DFT results

transition-state theory on rev-vdW-DF2//r²SCAN+rVV10 (no better than guessing on published processes) run on clean Cu(111) compared with amorphous SiO2 with an OH density of 4.1 nm⁻², initial uptake of HfCl4 after the inhibitor methanethiol (100 Pa; a layer with a one-molecule gap in each cell wherever it stays), p_precursor = 10 Pa (remark: this method missed its lab check on sticking probabilities; first steps on ideal surfaces, not a film's selectivity; one patch of a glass that a learned potential made; the slab has a lower form; this approach missed its lab check on selectivity) finished: log10 of the uptake selectivity for Cu(111) over SiO2 (ratio of rates) at 150 °C = 0.1